At the r2SCAN molecular dynamics level, one impact of a neutral 25 eV He atom on clean W(100) (incident along the normal, on a line that passes 0.53 Å from W at the top and 1.73 Å from W 1.5 Å below the top, slab at 0 K) (remark: not checked against measurements; one trajectory, not a mean) shows an outgoing kinetic energy of the scattered helium projectile of 23.79 eV, an E_out/E_in for reflected He of 95.2 %, a polar exit angle θ_f of scattered He, measured from the normal of 66 ° and an angle between the incoming and outgoing velocity vectors of the reflected helium of 114 °.